DFT results

When the reaction TiI4* + Si* → TiI3* + SiI* on Si-terminated TiSi(210) (axes b < c < a) is calculated with rev-vdW-DF2 (remark: this method puts whole depositions too far uphill), the energy of reaction with all species adsorbed separately is 0.05 eV.

We ran HSE06 on r2SCAN geometries on an O atom (bonded to 1 In and 3 Zn; to 4 Zn without the defect; 2.77 Å from the defect) at an O vacancy holding one H (charge +1; as H on metal; the missing O was bonded to 1 In and 3 Zn; nearest metals Zn at 1.7 Å, In at 2.1 Å, Zn at 2.2 Å, Zn at 2.5 Å and Zn at 3.1 Å) in amorphous indium zinc oxide with an atomic In:Zn ratio of 1:3 (remark: such values missed their lab check; a learned potential made the glass) and found that its nuclear quadrupole coupling constant C_Q of ¹⁷O is 4.15 MHz.

When O substituting for As in ZB InAs (charge +1, no free-carrier scattering) is calculated with r2SCAN + T-matrix and Boltzmann transport (remark: this method missed its lab check on dopants that give free carriers; the defect's scattering is probably a little low; the host's gap nearly or wholly closes in this functional; rough, as an atom is too loosely held to be harmonic), the lattice thermal conductivity κ_L (300 K, 1e17 defects/cm³) is 23.9 W m-1 K-1, the κ_lat(300 K) at a defect concentration of 1×10¹⁸ cm⁻³ is 22.2 W m-1 K-1, the κ_lat(300 K) at a defect concentration of 1×10¹⁹ cm⁻³ is 16.9 W m-1 K-1, the lattice thermal conductivity at room temperature for a defect concentration of 1 × 10²⁰ cm⁻³ is 8.10 W m-1 K-1 and the phonon heat conductivity for 1 × 10²¹ defects per cubic centimeter at room temperature is 2.70 W m-1 K-1.

When 1,3-dimethylimidazol-2-ylidene adsorbed on amorphous HfO2 with 6.7 OH per nm² (coverage 0.84 per nm², intact) is calculated with r2SCAN+rVV10 (remark: not checked against measurements; one small patch, and a learned potential made the glass), the E_ads (negative for stable adsorption) is -1.71 eV.

When the reaction SiH2* → Si* + H2(g) (elimination from an adsorbed fragment; the group's H leaves with one of its own H atoms) bridging neighbouring atoms of two dimers in one row (Ge and Ge) on otherwise clean Ge(001)-(2×1) surface (2.56 nm² cell) is calculated with HSE06-D3(BJ)//r2SCAN+rVV10 (remark: not checked against measurements), the ΔE_rxn (separated products) is 1.17 eV, the energy change of reaction up to the adsorbed products is 1.06 eV and the energy cost of desorbing the gaseous product from the surface is 0.11 eV.

When P substituting for Si in quartz (SiO2) (P3_221) (charge 0, spin 1/2, about C2 symmetry, nucleus: Si with 4 O at 1.61 to 1.62 Å, 3.02 Å from the atom with the most spin, mean of 2 alike) is calculated with DD-PBE0 on HSE06 geometries (remark: this charge is never the stable one), the Voronoi spin population of the atom is 0.003 electrons.

We ran r2SCAN on r2SCAN+rVV10 geometries on one He atom in porous OSG low-k dielectric (SiCOH) with Si:CH3 = 3:2 (represented by Si27C18O45H54) (at one cell's lowest site, centred 2.72 Å from the nearest atom of the undisturbed glass, closest contact He to H 2.75 Å) (remark: not checked against measurements; the glass is a bond-switching model) and found that its insertion energy (from the gas phase, negative when bound) is 0.00 eV.

When Al2O3 (R-3c) (corundum-type structure, in uniaxial strain normal to (10-10), lateral lattice held) is calculated with RPBE (remark: not checked against measurements), the theoretical strength in uniaxial strain, taken at the first true-stress peak is 30.0 GPa and the engineering strain at the peak of the tensile stress–strain curve is 12 %.

When nitrogen incorporated in place of oxygen in a low-density amorphous InGaZnO4 network (mass density 5.53 g/cm³) (at an O site originally bonded to Ga at 1.86 Å, Zn at 1.94 Å, In at 2.32 Å, In at 2.40 Å) is calculated with HSE06 (relaxed in HSE06) (remark: a learned potential made the glass; not checked against measurements, and a related check on crystals missed; one site in one model), the reaction energy ΔE for V_O (charge 0) + ½N2 → filled site (charge -1) with E_F at the conduction band minimum (negative if favourable) is 0.26 eV and the reaction energy ΔE for V_O (charge +2) + ½N2 → filled site (charge -1) with E_F at the conduction band minimum (negative if favourable) is -0.01 eV.

We ran optB88-vdW//rev-vdW-DF2 on N2H4(ads) → 2 NH2(ads) on Mo(321) (remark: not checked against measurements) and found that its energy of reaction with all species adsorbed separately is -3.52 eV.

When V_O + F near the interface of a-Al2O3 on a-InGaZnO4 (0.2 Å into the amorphous InGaZnO4 from interface 1) is calculated with HSE (remark: one site in one model; a lower structure may be missing; not checked against measurements), the energy required to remove the F atom to a free atom, with the Fermi level at the VBM of amorphous InGaZnO4 is 2.61 eV, the F binding energy with E_F at midgap of a-InGaZnO4 (free-atom reference, positive = bound) is 3.93 eV and the detachment energy of fluorine as a free atom when the Fermi level lies at the conduction band edge of amorphous InGaZnO4 is 5.24 eV.

When the gas-phase dissociation MoO2Cl(OEt) → MoO2(OEt) + Cl is calculated with B2GP-PLYP-D3(BJ)//ωB97X-D3(BJ) (remark: not checked against measurements), the bond dissociation energy (BDE) at 0 K is 4.44 eV.

We ran ωB97M-V//ωB97X-D3(BJ) on gaseous CoHF (name: fluorohydridocobalt) and found that its cobalt 3d content of the orbital vacated by vertical electron removal is 93 %, its fluorine 2p content of the orbital vacated by vertical electron removal is 7 % and its RMS radius of the vertically ionized orbital is 0.8 Å.

When NH2 on clean GaAs(110) (coverage 0.74 per nm², intact) is calculated with RPBE-D3//r2SCAN+rVV10 (remark: the same calculation in r2SCAN+rVV10 missed its lab check), the E_ads (negative for stable adsorption) is -1.72 eV.

We ran r2SCAN+rVV10 with HSE06 band edges on an interstitial Cr atom in tellurantimony (Sb2Te3) (in the growth that favours it most, with chemical potentials relative to the elements of -0.82 eV for Cr) (remark: an unsure finite-size correction; a lower state may be missing; the defect may not keep this charge in a larger cell; not checked against measurements) and found that its defect formation energy at the valence band maximum (q = +4) is 1.84 eV, its defect formation energy at the valence band maximum (q = +3) is 1.42 eV and its defect formation energy at the valence band maximum (q = +2) is 1.21 eV.

We ran TASK on O vacancy near the amorphous HfO2/amorphous SiO2 interface (3.1 Å into the amorphous SiO2 from interface 1, at a site bonded to 2 Si) (remark: one site in one model; the same calculation in HSE06 missed its lab check) and found that its thermodynamic charge-state transition energy (+2/0) measured from the valence band top of amorphous HfO2 is 2.40 eV, its thermodynamic charge-state transition energy (0/-1) measured from the valence band top of amorphous HfO2 is 4.79 eV and its thermodynamic charge-state transition energy (-1/-2) measured from the valence band top of amorphous HfO2 is 5.30 eV.